When KCuUTe3 in Cmcm is calculated with r2SCAN+rVV10, the effective mass of holes in the c direction is 0.98 m₀ and the a-axis hole effective mass is 36 m₀. When BiK5O5 in C2 is calculated with r2SCAN, the effective mass of holes in the c direction is 1.8 m₀ and the m_h* normal to the bc plane is 49 m₀. We ran r2SCAN+rVV10 on Sn2ZnCdAs4 in I-4 and found that its effective hole mass parallel to the ab plane is 0.42 m₀ and its effective mass of holes in the c direction is 0.40 m₀. When Bi2ZnK2Cs2 in R-3m is calculated with r2SCAN+rVV10, the effective hole mass parallel to the ab plane is 1.7 m₀ and the effective mass of holes in the c direction is 2.4 m₀.